Simulation summary

* K2Ta2O5 (space group #131): r²SCAN magnetic moment 0.00 Bohr magnetons per atom
* ScCrC2 (space group #194): LDA magnetic moment 0.00 Bohr magnetons per atom
* La2Cu2I (space group #187): r²SCAN magnetic moment 0.00 Bohr magnetons per atom
* Cs2PbHgI6 (space group #87): r2SCAN+rVV10 magnetic moment 0.00 Bohr magnetons per atom
* CsNaZrI6 (space group #149): r2SCAN+rVV10 magnetic moment 0.00 Bohr magnetons per atom
* CuAu-ordered CuInS2: r²SCAN magnetic moment 0.00 Bohr magnetons per atom
* CsSnBr3 (space group #127): r²SCAN magnetic moment 0.00 Bohr magnetons per atom
* AgAsSe2 (space group #166): PBE magnetic moment 0.00 Bohr magnetons per atom
* YAuSiH (space group #156): PBEsol magnetic moment 0.00 Bohr magnetons per atom
* Hg2WTe2O8 (space group #2): r²SCAN magnetic moment 0.00 Bohr magnetons per atom
* PtAuPbBi (space group P3m1): r²SCAN magnetic moment 0.00 Bohr magnetons per atom
* GdOsH8 (space group I4mm): r²SCAN magnetic moment 0.00 Bohr magnetons per atom
* TiNb2ON4 (space group #63): r²SCAN magnetic moment 0.00 Bohr magnetons per atom
* Mg4AlPS4 (space group I-4): r²SCAN magnetic moment 0.00 Bohr magnetons per atom
* LiSmSe2 (space group #156): r2SCAN+rVV10 (remark: 4f moments left out) magnetic moment 0.00 Bohr magnetons per atom
* Nb6RhPd (space group #200): r2SCAN+rVV10 magnetic moment 0.00 Bohr magnetons per atom
* NaTiO(AsO4) (space group #9): PBEsol magnetic moment 0.00 Bohr magnetons per atom
* CsNaTe (space group #129): rev-vdW-DF2 magnetic moment 0.00 Bohr magnetons per atom
* AgSc(CO3)2 (space group #148): r2SCAN+D4 magnetic moment 0.00 Bohr magnetons per atom
* LiLa2Pb (space group #225): PBEsol magnetic moment 0.00 Bohr magnetons per atom
* ordered Mg0.4Zn0.6Pd (space group #47): PBEsol magnetic moment 0.00 Bohr magnetons per atom
* HgInTe2Br (space group #31): r2SCAN+rVV10 magnetic moment 0.00 Bohr magnetons per atom
* Al2SnS4 (space group #97): r²SCAN magnetic moment 0.00 Bohr magnetons per atom
* KAcS2 (space group #227): r2SCAN+rVV10 magnetic moment 0.00 Bohr magnetons per atom